Computed values

HSE12s gives In2NiPd (space group Pmmm) (Pmmm configuration) a density of states within about 0.4 eV of the Fermi level of 0.285 states/eV per atom.